Computed values

With HSE06 on r2SCAN geometries, we obtain for a Zn atom (bonded to 4 O; 3.07 Å from the defect) at an O vacancy with one H 2.4 Å away (charge -1; as H on metal; the missing O was bonded to 1 Ga and 3 Zn; the metals nearest to the vacant site are Zn at 1.6 Å, Ga at 1.8 Å, Zn at 2.0 Å, Zn at 2.5 Å and Zn at 3.5 Å) in a-GaZnO (Ga:Zn = 1:2) (remark: such values missed their lab check; a learned potential made the glass; metals trap two of the electrons, and in HSE06 such forms are almost never as stable as charge +1) a quadrupole coupling C_Q of ⁶⁷Zn of -24.8 MHz. Calculations on the reaction Cu(hfac)2* → Cu(hfac)* + hfac* on Al-terminated θ-CuAl2(001) precovered with 10.9 H per nm² (1.83 nm² cell, hfac: hexafluoroacetylacetonate) with harmonic transition-state theory on RPBE//rev-vdW-DF2 (remark: the surface itself rearranges; the layer rearranges into a higher form than its reference, and a lower one may exist; it may split as it lands; the saddle has no imaginary mode on a rigid slab; may be too fast, as any rise to the separated fragments isn't counted) yield a log10 of the forward rate constant in s⁻¹ (200 °C) of 11.8, a log10 of the forward rate constant in s⁻¹ (300 °C) of 11.9 and a log10 of the forward rate constant in s⁻¹ (400 °C) of 12.0.